Simulation summary

| compound | space group | method | interband ε2 (3 eV) | interband ε2 (5 eV) |
|---|---|---|---|---|
| Zr3RhPd2Zn3 | P-62m | DFT (r2SCAN) | 17 | 8.2 |